Computed values

Q: What does DFT (PBEsol) give for NbAgNa2O4 (space group I-42m, #121)?
A: The calculated smallest direct gap is 2.101 eV.

Task: estimate the hybrid DFT (HSE06) result for PbTl2HgBr4 (space group C2/m, #12).
Answer: calculated smallest direct gap 3.154 eV